DFT results

Task: estimate the CHGNet 0.3.0 (machine-learned potential) result for ε-FeSi-type NiSi ((001) plane strained biaxially by +2.4%, remaining dimensions unchanged).
Answer: ΔE vs. the undeformed cell 14.14 meV per atom and mean in-plane stress σ∥ (positive = tensile) 7.149 GPa

Task: estimate the PBE result for a sheet of SnPt4Se10 (+3% biaxial strain in its plane).
Answer: ΔE vs. the undeformed cell 19.84 meV per atom and avg. in-plane σ2D (tension > 0) 2.433 N/m

Q: What does GFN1-xTB (tight binding) give for tetragonal Ga2 In1 N4 Sc1 in #111 (uniaxial strain ∥ [100]: +2%)?
A: The ΔE vs. the undeformed cell is 1.173 meV per atom and the σ (uniaxial, tension positive) is 1.607 GPa.

Q: What does PET-OMat-S+D3(BJ) (machine-learned potential) give for rhombohedral Cd1 Cs4 F12 Ni3 in #166 ((0001) plane strained biaxially by +3.6%, remaining dimensions unchanged)?
A: The ΔE vs. the undeformed cell is 13.46 meV per atom and the mean in-plane stress σ∥ (positive = tensile) is 3.232 GPa.

Task: estimate the PBEsol result for trigonal ordered Mg0.25Zn0.75O in #156 (under biaxial strain of -1.2% in the (0001) plane).
Answer: ΔE vs. the undeformed cell 2.451 meV per atom and mean in-plane stress σ∥ (positive = tensile) -2.611 GPa

Task: estimate the PET-OMat-S (machine-learned potential) result for triclinic Hf3 N6 Ti2 Zr1 in #2 (under biaxial strain of +1.6% in the (001) plane).
Answer: ΔE vs. the undeformed cell 7.317 meV per atom and mean in-plane stress σ∥ (positive = tensile) 6.507 GPa

Task: estimate the MACE-MPA-0 (machine-learned potential) result for monoclinic Ca1 Hf1 P4 Pd4 in #12 (uniaxial strain ∥ [010]: -1%).
Answer: ΔE vs. the undeformed cell 0.562 meV per atom and σ (uniaxial, tension positive) -1.072 GPa

Task: estimate the PBEsol result for macedonite (PbTiO3) (under biaxial strain of -3% in the (001) plane).
Answer: ΔE vs. the undeformed cell 6.210 meV per atom and mean in-plane stress σ∥ (positive = tensile) -3.019 GPa

Q: What does rigid-ion Morse (force field) give for cuprite (Cu2O) (under biaxial strain of +0.8% in the (110) plane)?
A: The ΔE vs. the undeformed cell is 0.376 meV per atom and the mean in-plane stress σ∥ (positive = tensile) is 0.589 GPa.

Q: What does MACE-MPA-0 (machine-learned potential) give for orthorhombic Cd1 Fe1 In8 in #21 ([010]–[100] shear strain: +3.6%)?
A: The ΔE vs. the undeformed cell is 0.416 meV per atom and the shear stress is 0.141 GPa.

Task: estimate the PBE+D3(BJ) result for SnSSe in P3m1 (+2.4% uniaxial strain along [1-100]).
Answer: ΔE vs. the undeformed cell 4.077 meV per atom and σ (uniaxial, tension positive) 2.268 GPa

Task: estimate the GFN1-xTB (tight binding) result for tetragonal Ag5 Cl4 F1 in #139 (under biaxial strain of +1% in the (100) plane).
Answer: ΔE vs. the undeformed cell 0.929 meV per atom and mean in-plane stress σ∥ (positive = tensile) 0.671 GPa

Q: What does GFN1-xTB (tight binding) give for a 2D slab of ordered MoS0.5Se1.5 (under an in-plane biaxial strain of +2.25%)?
A: The ΔE vs. the undeformed cell is 9.611 meV per atom and the avg. in-plane σ2D (tension > 0) is 2.040 N/m.

Task: estimate the PBEsol result for orthorhombic Ag2 O2 Pd1 in #71 ([010]–[001] shear strain: +1.5%).
Answer: ΔE vs. the undeformed cell -0.029 meV per atom and shear stress -0.021 GPa

Task: estimate the MACE-MPA-0 (machine-learned potential) result for rhombohedral Hf1 N4 Si2 in #160 (under biaxial strain of -2% in the (11-20) plane).
Answer: ΔE vs. the undeformed cell 7.053 meV per atom and mean in-plane stress σ∥ (positive = tensile) -5.482 GPa

Task: estimate the PET-MAD-S 1.6 (machine-learned potential) result for tetragonal Cu2 Se4 Sn1 Zn1 in #121 ((100) plane strained biaxially by +1.5%, remaining dimensions unchanged).
Answer: ΔE vs. the undeformed cell 4.113 meV per atom and mean in-plane stress σ∥ (positive = tensile) 1.832 GPa

Q: What does PET-OMAD-S (machine-learned potential) give for monoclinic ordered Ga0.25Al0.75 in #12 (under biaxial strain of +1.5% in the (001) plane)?
A: The ΔE vs. the undeformed cell is 2.259 meV per atom and the mean in-plane stress σ∥ (positive = tensile) is 1.422 GPa.

Task: estimate the SevenNet-l3i5 (machine-learned potential) result for CoNiGeSi in Pmm2 (-2.25% uniaxial strain along [100]).
Answer: ΔE vs. the undeformed cell 1.177 meV per atom and σ (uniaxial, tension positive) -1.489 GPa

Q: What does PET-MAD-S 1.6+D3(BJ) (machine-learned potential) give for monoclinic As3 Ga1 In3 P1 in #6 (under biaxial strain of +1.2% in the (100) plane)?
A: The ΔE vs. the undeformed cell is 1.847 meV per atom and the mean in-plane stress σ∥ (positive = tensile) is 0.940 GPa.

Task: estimate the SevenNet-l3i5 (machine-learned potential) result for tetragonal Ca1 O6 Sr1 Zr2 in #121 (+2% axial strain along [001] at fixed cross-section).
Answer: ΔE vs. the undeformed cell 5.891 meV per atom and σ (uniaxial, tension positive) 6.509 GPa

Q: What does PBE give for tetragonal Ba2 O6 Sn1 Ti1 in #99 ((001) plane strained biaxially by +2%, remaining dimensions unchanged) (remark: doubtful)?
A: The ΔE vs. the undeformed cell is 10.81 meV per atom.

Task: estimate the PET-OMat-S (machine-learned potential) result for rhombohedral C1 N1 Ti1 V1 in #160 (uniaxial strain ∥ [1-100]: +1%).
Answer: ΔE vs. the undeformed cell 1.069 meV per atom and σ (uniaxial, tension positive) 3.597 GPa

Q: What does PBE+D3(BJ) give for hexagonal Br3 Zr1 in #193 (under biaxial strain of +0.8% in the (11-20) plane)?
A: The ΔE vs. the undeformed cell is 0.662 meV per atom and the mean in-plane stress σ∥ (positive = tensile) is 0.408 GPa.

Q: What does MACE-MPA-0 (machine-learned potential) give for InGaNSb in R3m (+2% biaxial strain in the (0001) plane)?
A: The ΔE vs. the undeformed cell is 5.017 meV per atom and the mean in-plane stress σ∥ (positive = tensile) is 1.813 GPa.

Task: estimate the PET-MAD-S 1.6 (machine-learned potential) result for trigonal Ga3 In2 N9 Sc3 Y1 in #157 (uniaxial strain ∥ [1-100]: -2%).
Answer: ΔE vs. the undeformed cell 3.190 meV per atom and σ (uniaxial, tension positive) -4.490 GPa

Q: What does PET-MAD-S 1.6 (machine-learned potential) give for cubic Ag2O in #224 (+1.5% axial strain along [110] at fixed cross-section)?
A: The ΔE vs. the undeformed cell is 0.933 meV per atom and the σ (uniaxial, tension positive) is 1.136 GPa.

Task: estimate the PET-MAD-S 1.6 (machine-learned potential) result for tetragonal Ge2 Hf1 O8 Zr1 in #82 (+1% axial strain along [110] at fixed cross-section).
Answer: ΔE vs. the undeformed cell 1.354 meV per atom and σ (uniaxial, tension positive) 4.063 GPa

Task: estimate the PBEsol result for beta-SnTe (under biaxial strain of +1.5% in the (001) plane).
Answer: ΔE vs. the undeformed cell 5.746 meV per atom and mean in-plane stress σ∥ (positive = tensile) 1.907 GPa

Q: What does PBE give for monoclinic Cd8 S4 Se3 Te1 in #6 (uniaxial strain ∥ [001]: -1%)?
A: The ΔE vs. the undeformed cell is 0.495 meV per atom and the σ (uniaxial, tension positive) is -0.556 GPa.

Task: estimate the EAM (force field) result for rhombohedral Ag1 Al2 Ni1 in #160 (under biaxial strain of +1.5% in the (0001) plane) (remark: doubtful: it relaxed to a cell whose proportions differ from the given one's by over 8%).
Answer: ΔE vs. the undeformed cell 3.805 meV per atom and mean in-plane stress σ∥ (positive = tensile) 2.530 GPa

Q: What does MEAM (force field) give for monoclinic Ni5 Pd3 in #10 ([100]–[010] shear strain: +0.75%)?
A: The ΔE vs. the undeformed cell is 0.177 meV per atom and the shear stress is 0.598 GPa.

Task: estimate the PBEsol result for monoclinic Ge1 N8 Si2 Sn3 in #6 ((010) plane strained biaxially by +1.5%, remaining dimensions unchanged).
Answer: ΔE vs. the undeformed cell 6.255 meV per atom and mean in-plane stress σ∥ (positive = tensile) 5.085 GPa